[DD-PBE0 on HSE06 geometries] 4H-SiC (P63mc), C on Si's site next to Cl on C's site, 4H polytype, charge 0, spin 1/2, on the hexagonal site of C and the quasi-cubic site of Si, about Cs symmetry, nucleus: C with 4 Si at 1.88 to 1.89 Å, 4.4 Å from the atom with the most spin: isotropic HFCC for ¹³C = 25.4 MHz, b(¹³C) (where A∥ = a + 2b) = 1.38 MHz, ∫(ρ↑ − ρ↓) dV over the atom's Voronoi cell = 0.016 electrons